First-principles data

When a Ga atom (neighbours O at 1.77, 1.85, 1.89 and 1.91 Å; nearest metal Ga at 2.98 Å; 2.09 Å from the defect) at an O vacancy (charge +2; the missing O was bonded to 1 In and 2 Ga; nearest metals Ga at 1.6 Å, Ga at 2.1 Å, In at 2.3 Å, In at 3.3 Å and Zn at 3.6 Å) in amorphous InGaZnO4 (cooled at 270 K/ps) is calculated with r²SCAN ΔSCF (remark: not checked against measurements; a learned potential made the glass; includes a lasting rearrangement of the glass; without the cell's charged background, about 0.2 eV higher per unit of positive charge), the gallium 2p core-level binding energy minus its mean value in the film without defects is 0.33 eV.

We ran r²SCAN ΔSCF on a Ga atom (with a share of the trapped electrons; neighbours O at 1.95, 1.97, 1.98 and 2.21 Å; nearest metal Ga at 2.51 Å; 3.36 Å from the defect) at interstitial H (charge -1; as a hydroxyl; nearest metals Ga at 2.4 Å, Ga at 2.6 Å, Ga at 2.7 Å, Ga at 2.8 Å and Ga at 2.9 Å) in a-Ga2O3 (remark: not checked against measurements; a learned potential made the glass; metals trap two of the electrons, and in HSE06 such forms are almost never as stable as charge +1; includes a lasting rearrangement of the glass; without the cell's charged background, about 0.2 eV higher per unit of positive charge) and found that its gallium 2p core-level binding energy minus its mean value in the film without defects is -0.36 eV.